Simulation summary

[HSE06 ΔSCF on r2SCAN+rVV10 geometries] (101) face of alpha-cristobalite SiO2 carrying 4.9 hydroxyls per square nanometre as single silanols, surface O atom (bonded to H, and to Al of the adsorbate; accepting an H bond from O; 1.1 Å above the adsorbate-free surface's top heavy atom) beside reacted AlCl (turned into AlClHO (with OH from the slab, on O and Si)), θ = 0.61 nm⁻² (remark: its lab check passed, but had no case like this; other products may be lower): E_B(O 1s) (adsorbate-free surface E_vac = 0, calibrated to one experimental line) = 537.88 eV, XPS chemical shift of O 1s from the substrate component = -0.07 eV